DFT results

| formula | space group | case | functional | shortest Br-Ta distance [Å] | shortest Br-N distance [Å] | distance of Br from the nearest ideal N site (a vacated one) [Å] | length of Br's hop [Å] |
|---|---|---|---|---|---|---|---|
| hexagonal TaN | P$\bar{6}$2m | interstitial Br diffusion, at the rate-limiting saddle point for three-dimensional migration, Br adjacent to 5 Ta and 4 N, host N shifted off the lattice sites, while at equilibrium Br replaces one N and pushes it out | DFT-r2SCAN | 2.26 | 2.35 | 1.32 | 2.47 |